| Crystal | Symmetry | System | Theory | Result |
|---|---|---|---|---|
| ZrV₂C₂ | R-3m | in the unit cell of TaV₂C₂ | PBEsol | lowest optical phonon at the zone centre (negative if imaginary) 156.0 cm⁻¹ |
| SrMgAsI | R-3m | - | rVV10 | lowest optical phonon at the zone centre (negative if imaginary) 36.20 cm⁻¹ |
| BeCd₃Te₄ | P3m1 | - | r2SCAN | lowest optical phonon at the zone centre (negative if imaginary) 23.74 cm⁻¹; mean electronic relative permittivity 7.177; long-wavelength refractive index (mean over directions) 2.679 |
| Os₂O₅ | C2/m | - | PBEsol | lowest optical phonon at the zone centre (negative if imaginary) 134.8 cm⁻¹ |
| ReCoB₂ | Amm2 | - | HSE06 | lowest optical phonon at the zone centre (negative if imaginary) 108.7 cm⁻¹ |
| PdTeSe | P2₁/c | ε = +1.6% along [010], all other strain components zero | rVV10 | lowest optical phonon at the zone centre (negative if imaginary) 52.29 cm⁻¹ |
| Ga2Al4PNAs4 | Cm | +4.5% shear strain between [001] and [010] | PBEsol | lowest optical phonon at the zone centre (negative if imaginary) 72.21 cm⁻¹ |
| Ca₃Sb₂S₄Te₂ | R-3m | under biaxial strain of -0.75% in the (0001) plane | MACE-MPA-0+D3(BJ) (machine-learned potential) | lowest optical phonon at the zone centre (negative if imaginary) 30.93 cm⁻¹ |
| Ba2LuWO6 | C2/m | - | HSE06 | lowest optical phonon at the zone centre (negative if imaginary) 97.28 cm⁻¹ |
| BaAg₂Si₂ | I4/mmm | under biaxial strain of +1% in the (110) plane | PBEsol | lowest optical phonon at the zone centre (negative if imaginary) 70.01 cm⁻¹ |
| ordered Sn₀.₅Ge₀.₂₅Si₀.₂₅ | C2 | - | r2SCAN | lowest optical phonon at the zone centre (negative if imaginary) 58.97 cm⁻¹ |
| LaAlTa₂O₈ | P2/m | - | PET-OMAD-S (machine-learned potential) | lowest optical phonon at the zone centre (negative if imaginary) -27.53 cm⁻¹ |
| NaTlI2 | R3m | - | PBEsol | lowest optical phonon at the zone centre (negative if imaginary) 46.21 cm⁻¹; mean electronic relative permittivity 4.683; long-wavelength refractive index (mean over directions) 2.164; birefringence (extraordinary less ordinary index) 0.109 |
| NaAlP₂Se₃S₃ | P1 | - | r2SCAN+D3(BJ) | lowest optical phonon at the zone centre (negative if imaginary) 71.86 cm⁻¹ |
| Ca₂MgB₂O₆ | C2/m | - | PET-OMat-S (machine-learned potential) | lowest optical phonon at the zone centre (negative if imaginary) 84.93 cm⁻¹ |
| IrNiCu | I4mm | - | r2SCAN | lowest optical phonon at the zone centre (negative if imaginary) 139.5 cm⁻¹ |
| Al₇N₄Sb₃ | R3m | - | PBEsol | lowest optical phonon at the zone centre (negative if imaginary) -38.86 cm⁻¹ |
| GeCl₃ | R-3 | in the unit cell of SiCl₃ | optB88-vdW | lowest optical phonon at the zone centre (negative if imaginary) 45.23 cm⁻¹ |
| Cs2PdH6 | Fm-3m | - | MACE-MPA-0 (machine-learned potential) | lowest optical phonon at the zone centre (negative if imaginary) 57.59 cm⁻¹ |
| Al₂NP | R3m | - | vdW-DF-C09 | lowest optical phonon at the zone centre (negative if imaginary) 146.5 cm⁻¹ |
| Hf₃SSe₂Te₃ | P3m1 | under biaxial strain of -1.5% in the (0001) plane | r2SCAN+D3(BJ) | lowest optical phonon at the zone centre (negative if imaginary) 17.47 cm⁻¹ |
| Zr₅Zn | P4/mmm | - | PBEsol | lowest optical phonon at the zone centre (negative if imaginary) 62.83 cm⁻¹ |
| YTl₂BiSeS₃ | Pm | - | r2SCAN | lowest optical phonon at the zone centre (negative if imaginary) 29.44 cm⁻¹; mean electronic relative permittivity 9.143; long-wavelength refractive index (mean over directions) 3.024 |
| SrPt2SiAl | I-4m2 | - | PBEsol | lowest optical phonon at the zone centre (negative if imaginary) 95.59 cm⁻¹; resistivity from phonons at 300 K (in the basal plane) 12.82 μΩ cm; resistivity from phonons at 300 K (along c) 45.22 μΩ cm; electron-phonon coupling constant λ 0.468; electrons' mean free path at 300 K 7.232 nm |